{"formula": "TiN(111) with NH adsorbed at 100% of the lattice positions that the next N atoms would occupy", "case": "surface Ti atom (bonded to 3 N, and to F of the adsorbate; 0.7 Å above the adsorbate-free surface's top heavy atom) beside reacted NF3 (split into F2HN (with H from the slab, with no bond to the surface) and F (on Ti)), surface concentration Γ = 1.08 nm⁻²", "xc": "RPBE ΔSCF on r2SCAN+rVV10 geometries", "remark": "its lab check passed, but had no case like this; an idealized termination; its calibration, in a metal, may not carry over; other products may be lower", "Ti 2p3/2 core-level binding energy relative to E_F (calibrated against one experimental peak) [eV]": 455.60}